Compound & Space group & System & Method & Remark & Result & experiment \\
\hline
Na$_5$Cl$_3$Br$_2$ & No. 12 & - & HSE06@PBE & - & calculated direct gap E$_g$,dir 5.804 eV & - \\
AlGa$_5$P$_4$As$_2$ & No. 156 & Pb$_{\mathrm{Ga}}$ center (site 3 of 5), site fraction 1/15 & PET-MAD-S 1.6 (machine-learned potential) & - & ΔE$_{sub}$ 1.6 eV & - \\
LiGaS$_2$ (lithium thiogallate) & No. 164 & (10$\bar{1}$0) slab, film thickness 18.3 Å & PW91 & - & calculated bandgap 1.4 eV & bulk LiGaS2 (Pna21): band gap 4.15 eV \\
Bi2AlFeO6 & #146 & Sc_{Fe}, 1 of 4 replaced & GGA-PBE & not the ground state & calculated maximum gap around the Fermi energy 1.132 eV; calculated energy gap between occupied and unoccupied states 1.132 eV & - \\
Rh$_3$Hf$_3$SiGe$_2$ & No. 174 & - & SCAN & - & electronic DOS in a window of about ±0.4 eV centered on the Fermi energy 0.494 states/eV per atom & - \\
BNbO4 & I41/amd & - & GGA-PBEsol & - & a 6.228 Å; unit-cell edge length c 5.472 Å & a = 6.214, c = 5.476 Å (zircon type) \\
SnGeSe2 & Pmc21 & sheet, 3 layers & DFT-LDA & - & calculated bandgap 0.4 eV & - \\
trigonal Te & P3221 & (0001) surface, 4.0 Å film & PET-MAD-S 1.6 (machine-learned potential) & - & surface energy per unit area 0.3 J m-2 & - \\
Y$_2$O$_3$ (yttrium oxide) & No. 167 & - & DFT-LDA & - & calculated bandgap 4.4 eV & Y2O3 (cubic, Ia-3): band gap 5.6 eV \\
Cs2TaCl6 & Fm-3m & Bi substituting for Ta, 1 in 4 & r²SCAN & doubtful: the average over energy may be far from the value at the Fermi level itself, and can even change the other way & electronic DOS in a window of about ±0.4 eV centered on the Fermi energy 0.323 states/eV per atom & - \\
NiPtGeSi & No. 11 & (0 1 0) slab, film thickness 5.4 Å & GGA-PBEsol & - & electronic DOS in a window of about ±0.2 eV centered on the Fermi energy 0.582 states/eV per atom & - \\
LiNa$_2$F$_3$ & No. 164 & (10$\bar{1}$0) slab, film thickness 5.5 Å & GGA-PBE & - & electron affinity 1.8 eV & - \\
PbAu$_2$Ca$_2$ & No. 127 & As$_{\mathrm{Pb}}$ center, site fraction 1/6 & rSCAN & doubtful: it includes the strain energy of another functional's geometry & ΔE$_{sub}$ -0.3 eV & - \\
MoW$_2$NbS$_8$ & No. 187 & Sb$_{\mathrm{S}}$ center (site 4 of 4), Sb doping level: 12.5% & GFN1-xTB (tight binding) & doubtful: it relaxed to a cell whose proportions differ from the given one's by over 8% & electronic DOS in a window of about ±0.4 eV centered on the Fermi energy 0.332 states/eV per atom & - \\
SiGe & No. 51 & (0 0 1) slab, slab thickness 11.2 Å, H-passivated & HSE06@PBE & - & ionization potential (IP) 5.2 eV & - \\
AlGa$_4$InN$_6$ & No. 156 & v$_{\mathrm{N}}^{×}$ center (site 4 of 6), 36-atom supercell & GGA-PBEsol & doubtful & total magnetization of the cell 0.125 μ_B; maximum local spin moment 0.010 μ_B & - \\